Calculated properties

Ta3Nb3C2As4 [P-3m1] / MACE-MPA-0 (machine-learned potential) / mean atomic volume 16 Å3/atom
Ta$_{2}$GaC MAX phase, +0.5% axial strain in the [0001] direction / GGA-PBE / mean atomic volume 14 Å3/atom
Be$_{2}$Si [Fm$\bar{3}$m], +1% biaxial strain parallel to (001) / RPBE+D3 / mean atomic volume 12 Å3/atom
Ge$_{5}$Si$_{7}$ [Cm] / GFN1-xTB (tight binding) / mean atomic volume 23 Å3/atom